Calculated properties

Boltzmann equation in r²SCAN run on trigonal LiTm2PS2 in P-3m1, trigonal, temperature: 300 finished: mean fractional phonon linewidth ⟨Γ/ω⟩ at T = 300 K from r²SCAN = 8.6 %
Boltzmann equation in r²SCAN run on monoclinic Ba8CaTe3O18 in C2/c, monoclinic, temperature: 300 finished: mean fractional phonon linewidth ⟨Γ/ω⟩ at T = 300 K from r²SCAN = 3.9 %, proportion of the phonon thermal conductivity due to interband tunnelling at 300 K in r2SCAN = 54 %
DFT-r2SCAN run on tetragonal LiLaF4 in I4_1/a, tetragonal finished: mean fractional phonon linewidth ⟨Γ/ω⟩ at T = 300 K from r²SCAN = 3.0 %, r2SCAN-BTE phonon thermal conductivity at 300 K, maximised over all directions = 3.83 W/m-K, mean free path above which phonons carry half of the heat at 300 K (Boltzmann transport, r²SCAN) = 31.4 nm, r2SCAN-BTE orientationally averaged lattice thermal conductivity at 300 K in the isotopically pure limit = 3.22 W/m-K, four-phonon contribution to the total scattering rate of heat-carrying phonons at 300 K (BTE, r2SCAN) = 10 %